Task: estimate the PBE0@PBE result for Bi3SbTe6 (R-3m, no. 166).
Answer: theoretical minimum direct band gap 0.931 eV

Q: What does HSE06@PBE give for a nanosheet of ordered Sn0.5Ge0.5SSe?
A: The theoretical band gap is 0.8 eV.